tetragonal YCuOTe [P4/nmm, no. 129]
functional: DFT-r2SCAN
computed band gap: 1.6 eV

trigonal MnHfMoO7 [P-3, no. 147], (0001) face
functional: r2SCAN+U+rVV10
semilocal ionisation energy: 9.30 eV
semilocal electron affinity: 6.77 eV

trigonal DyAl2Si2 [P-3m1, no. 164]
functional: r2SCAN+rVV10
shear modulus: 48 GPa
Young's modulus: 122 GPa

Rb2BeSiTe2Se2 [C2/c]
functional: DFT-HSE06
computed band gap: 2.7 eV